First-principles data

HSE06 hybrid DFT predicts that a Nb_Mg center in ordered Mg0.25Zn0.75Se (P-43m, No. 215) (an ordered alloy) has a nearest-neighbor Nb-Se distance (charge state 0) of 2.56 angstrom and a niobium displacement from the lattice site in the 0 charge state of 0.23 angstrom.